Formula  Space group  Case  Method  Remark  Result
RbKPb2P2  P3m1  -  GGA-PBEsol  -  hole effective mass mh* harmonically averaged over directions 0.466 mₑ; GH 14.65 GPa; E_VRH 36.64 GPa; elastic stiffness c11 51.08 GPa; elastic stiffness c12 16.57 GPa
monoclinic BiCo2AsS2  P21  -  GGA-PBEsol  doubtful: the gap is so narrow that the bands may be inverted  hole effective mass mh* harmonically averaged over directions 0.445 mₑ
Zn2Al  C2/c  on the lattice of Ag2Al  LDA  -  mean density of states in a window of roughly ±0.2 eV centred on EF 0.355 states/eV per atom
trigonal Ru3Nb3Ge2Si  P31m  -  GGA-PBEsol  -  calculated E_gap 0.0 eV
hexagonal CuNiPdY3Si3  P-6  -  GGA-PBEsol  -  ΔHf -0.8 eV/atom
tetragonal RuMn4Nb5  P4/mmm  -  LDA  -  cell volume per atom 14 Å³ per atom
triclinic Sn4Ge10SiC  P1  -0.75% (001) biaxial strain  HSE  -  calculated E_gap 0.2 eV
trigonal AlZnNi4Ti2  P-3m1  uniaxial [1-100] strain of -3.6%, laterally clamped  HISS  -  calculated E_gap 0.0 eV
rhombohedral Mn3CrRe2  R-3m  -  r²SCAN  -  min. optical phonon freq. at Γ (imag. as negative) 95.25 cm⁻¹
monoclinic W4Nb2TaAl  C2/m  -  PET-OMat-S (machine-learned potential)  -  GH 81.88 GPa; E_VRH 218.9 GPa; νH 0.337; longitudinal sound velocity vl (polycrystalline) 4.879 km s⁻¹; aggregate shear-wave velocity VS 2.422 km s⁻¹; Debye temperature from elastic constants 316.0 K
triclinic Cr10WRe  P-1  +1% (001) biaxial strain  r²SCAN  -  cell volume per atom 12 Å³ per atom
Cs2HfClBr5  I4mm  -  GGA-PBEsol  doubtful  effective mass of electrons 1.37 mₑ
orthorhombic Tl2GeClBr3  Immm  -  rSCAN  -  calculated Eg (direct) 1.252 eV
tetragonal GaCo2Ir2Mn2Si  P-4m2  +1.5% (001) biaxial strain  GGA-PBEsol  -  strain along the (001) plane normal -1.961 %
rhombohedral dinickel trisulfide (Ni2S3)  R-3  -  r2SCAN+rVV10  -  mean density of states in a window of roughly ±0.2 eV centred on EF 0.612 states/eV per atom
Mg4CuGa  I422  at 4 GPa  GGA-PBEsol  -  mean density of states in a window of roughly ±0.2 eV centred on EF 0.369 states/eV per atom
In5AlP4As2  P3m1  +3% biaxial strain in the (11-20) plane, other dimensions held  HSEsol  -  calculated E_gap 0.5 eV
tetragonal PtRh2Sc3  P4/mmm  under biaxial strain of -3% in the (001) plane, other dimensions fixed  PET-OMAD-S (machine-learned potential)  -  strain energy 28.95 meV/atom; average in-plane stress (tensile positive) -10.01 GPa
tetragonal AgCaTe2  P4/mmm  -  r²SCAN  -  cell volume per atom 29 Å³ per atom
cubic Ni2SiGe  Fm-3m  -  GGA-PBEsol  -  cell volume per atom 12 Å³ per atom
TeAsBr  P3m1  -  PBEsol+D3(BJ)  -  cell volume per atom 26 Å³ per atom
monoclinic Ta3BaO8  C2/m  -  BEEF-vdW  -  ΔHf -2.8 eV/atom
trigonal Sn4PtS8Se2  P3m1  -  r2SCAN+rVV10  -  effective mass of electrons 0.56 mₑ
Ni2AlB2  Cmmm  -  MACE-MPA-0 (machine-learned potential)  without LO-TO splitting  maximum zone-center phonon frequency (no LO-TO splitting) 820 cm⁻¹
rhombohedral indium gallium zinc oxide (InGaZnO4)  R3m  -  optB88-vdW  -  cell volume per atom 12 Å³ per atom
B3 beryllium monosulfide  -  -  optPBE-vdW  -  cell volume per atom 15 Å³ per atom
orthorhombic H3GaNF3  Aem2  under biaxial strain of +2.25% in the (010) plane, other dimensions fixed  r²SCAN  doubtful  hole effective mass mh* harmonically averaged over directions 3.706 mₑ
SrCaMg4O6  C2/m  +1.5% biaxial strain in the (001) plane, other dimensions held  HSE06+BSE  -  refractive index at 589 nm including excitonic effects 1.940
rhombohedral Zn4MgSSe4  R3m  -0.75% (10-10) biaxial strain  r²SCAN  -  hole effective mass mh* harmonically averaged over directions 0.402 mₑ; strain energy 0.983 meV/atom; average in-plane stress (tensile positive) -0.885 GPa
tetragonal W7Ta  I4/mmm  -  r²SCAN  -  cell volume per atom 16 Å³ per atom
rhombohedral Mg7S5Se2  R-3m  -2.4% (0001) biaxial strain  mBJ  -  hole effective mass mh* harmonically averaged over directions 0.568 mₑ
monoclinic SrBaO4  C2/m  pressure: 12 GPa  GW (G0W0@HSE06)  -  absorption edge at α = 10 μm⁻¹ 8.877 eV; reflectance (589 nm) 8.865 %; RI at 589 nm 1.848; Im(ñ) at 589 nm 0.000; RI at 193 nm 2.109; Im(ñ) at 193 nm 0.047